Calculated properties

| Crystal | Symmetry | Case | Theory | Result |
|---|---|---|---|---|
| Ti2Y2LiO5S2 | Immm | - | r2SCAN | axial strain εa (%) at a volume strain of 1% 0.31; percent change in lattice parameter b per 1% change in volume 0.22; percent change in lattice parameter c per 1% change in volume 0.47 |
| calcium bismuth aluminum oxide (Ca2BiAlO6) | P21/c | at a temperature of 600 K | r2SCAN | 50% thermal conductivity accumulation frequency at 100 nm grain size 77 cm⁻¹; 90% thermal conductivity accumulation frequency at 100 nm grain size 304 cm⁻¹ |